{"compound": "rhodium aluminide", "space_group": "Pm-3m", "system": "diffusion of interstitial O", "method": "r2SCAN+rVV10 on rescaled r2SCAN geometries", "remark": "not checked against measurements", "migration barrier for diffusion in three dimensions (without zero-point energy) [eV]": 0.34, "migration barrier for diffusion in three dimensions (with zero-point energy from r2SCAN) [eV]": 0.33}